First-principles data

DFT-r2SCAN predicts that C11b MoSi2 with Cl substituted on Si sites at the (112)[1-10] symmetric tilt grain boundary (one Si atom replaced by solute per 0.82 nm² of GB, 2.8 Å from the boundary plane) (remark: not checked against measurements) has a segregation energy relative to a substitutional site in bulk MoSi2 (negative = favorable segregation) of -0.77 eV.
DFT-r2SCAN gives Si substituting for Mo at the coincidence interface of tetragonal MoSi2(110) with bcc Ta(110) (interfacial area of 1.06 nm² per antisite, 3:7 surface-cell matching, rotated 24.7°, strains of 1.4% and -3.1% applied to Ta) (remark: not checked against measurements; an idealized interface, with no sites tried inside the Ta) a minimum segregation energy over all sites, relative to a substitutional site in bulk MoSi2 (negative if bound) of -3.46 eV.
DFT-PBEsol gives S substituting for Si at the tetragonal MoSi2(110)/Ta-terminated WC-type TaN(0001) coincidence interface (area per solute 0.71 nm², supercell with 4:9 surface cells, rotation angle 0.1°, in-plane strains in TaN of 2.8% and 2.5%) (remark: not checked against measurements; an idealized interface, with no sites tried inside the TaN) a minimum segregation energy over all sites, relative to a substitutional site in bulk MoSi2 (negative if bound) of -1.00 eV.
DFT-r2SCAN predicts that substitutional Cu on Si sites at the MoSi2(110)/TiN(111) interface (tetragonal MoSi2, Ti-terminated TiN) (area per solute 0.71 nm², supercell with 4:9 surface cells, rotation angle 0.1°, in-plane strains in TiN of 0.9% and 0.6%) (remark: not checked against measurements; an idealized interface, with no sites tried inside the TiN) has a minimum segregation energy over all sites, relative to a substitutional site in bulk MoSi2 (negative if bound) of -0.69 eV.
DFT-r2SCAN gives As substituting for Si at the coincidence interface of tetragonal MoSi2(110) with Si-terminated 3C-SiC(111) (solute replacing Si, d = 1.0 Å from the interface plane, solute density 1/0.71 nm⁻², coincidence cell 4:9, twist 0.1°, ε(SiC) = -2%, -2.3%) (remark: not checked against measurements; an idealized interface, with no sites tried inside the SiC) a segregation energy relative to a substitutional site in bulk MoSi2 (negative = favorable segregation) of -0.82 eV.
DFT-PBEsol gives C substituting for Si at the coincidence interface of tetragonal MoSi2(110) with β-Si3N4(0001) (area per solute 0.53 nm², supercell with 3:1 surface cells, rotation angle 29.9°, in-plane strains in Si3N4 of 3.1% and 2.8%) (remark: not checked against measurements; an idealized interface, with no sites tried inside the Si3N4; the solute relaxes over 1 Å off that site) a minimum segregation energy over all sites, relative to a substitutional site in bulk MoSi2 (negative if bound) of -1.83 eV.
rev-vdW-DF2 predicts that Mo substituting for Si at the coincidence interface of tetragonal MoSi2(110) with two sheets of graphene (one antisite atom every 0.71 nm², supercell of 4:13 surface cells, 13.9° in-plane rotation, 2.1% and 1.8% strain on the graphene side) (remark: not checked against measurements; an idealized interface, with no sites tried inside the graphene; the antisite atom relaxes over 1 Å off that site) has a minimum segregation energy over all sites, relative to a substitutional site in bulk MoSi2 (negative if bound) of -3.04 eV.
DFT-r2SCAN gives S substituting for Mo at the coincidence interface of tetragonal MoSi2(110) with Ti(0001) (substituting on the most open Mo site, one solute atom per 0.71 nm², matched at 4:9 surface cells, rotated by 0.1°, Ti strained by 2.8% and 2.5%) (remark: not checked against measurements; an idealized interface, with no sites tried inside the Ti) a segregation energy relative to a substitutional site in bulk MoSi2 (negative = favorable segregation) of -4.69 eV.
DFT-r2SCAN predicts that Cl substituting for Mo at the coincidence interface of tetragonal MoSi2(110) with N-terminated wurtzite AlN(000-1) (solute replacing Mo, d = 1.3 Å from the interface plane, solute density 1/0.71 nm⁻², coincidence cell 4:9, twist 0.1°, ε(AlN) = -2.8%, -3.1%) (remark: not checked against measurements; an idealized interface, with no sites tried inside the AlN) has a segregation energy relative to a substitutional site in bulk MoSi2 (negative = favorable segregation) of -4.51 eV.
DFT-r2SCAN gives Cl substituting for Si at the metastable form of the coincidence interface of tetragonal MoSi2(110) with O-terminated α-quartz SiO2(0001) (substituting on the most open Si site, one solute atom per 1.59 nm², matched at 9:7 surface cells, rotated by 19°, SiO2 strained by 4.4% and 4%) (remark: not checked against measurements; an idealized interface, with no sites tried inside the SiO2; the partner has distorted; the clean interface may be only metastable; the host has moments that may be an artifact; the solute relaxes over 1 Å off that site) a segregation energy relative to a substitutional site in bulk MoSi2 (negative = favorable segregation) of -4.09 eV.